Crystal	Symmetry	System	experiment	Method	Remark	Result
NiAs-type LaI	-	-	-	PET-OMat-S (machine-learned potential)	-	formation enthalpy -1.18 eV atom⁻¹
RuSeTe(100) surface	No. 31	7.9 Å slab	-	DFT (PBE)	-	workfunction 4.79 eV
molybdenum rhenium tin sulfide MoReSn2S8	No. 25	neutral rhenium-on-tin antisite (site 1 of 2), simulation box of 24 atoms	-	rev-vdW-DF2	-	average nearest-neighbor outward relaxation at the defect site -0.206 Å; greatest distance moved by any host atom 0.352 Å
TaAsP(001) surface	No. 10	4.0 Å slab	-	DFT (PBE)	-	surface energy σ 1.91 J/m²
hafnium zirconium niobium nitride Hf3ZrNb4N8	No. 187	-	-	DFT (PBEsol)	-	N(E) within ~0.4 eV of EF 0.359 states/eV per atom
rock-salt ZnO	Fm-3m	(110) surface, 6.0 Å film	bulk ZnO (P63mc): band gap = 3.3 eV (298 K)	DFT (PBEsol)	doubtful: the gap is so narrow that the bands may be crossed or inverted	calculated minimum direct energy gap 0.020 eV
Al4P2AsSb(11-20) surface	No. 160	6.0 Å slab	-	revPBE+D3(BJ)	-	electron affinity χ 5.00 eV
barium tantalum tin oxide Ba2TaSnO6	No. 123	neutral barium vacancy defect (site 2 of 3), simulation box of 40 atoms	-	r2SCAN+rVV10+SOC	-	N(E) within ~0.4 eV of EF 0.110 states/eV per atom